{"compound": "bixbyite In2O3", "space_group": "Ia-3", "system": "Ga on In's site, on the In site with 6 O neighbours at a mean 2.18 Å, net spin 1 μB at charge +1 and 0 μB at charge 0", "method": "HISS", "ΔQ in the one-dimensional configuration coordinate diagram (+1/0) [amu^½ Å]": 3.35, "maximum ionic displacement between the +1 and 0 charge states [Å]": 0.26}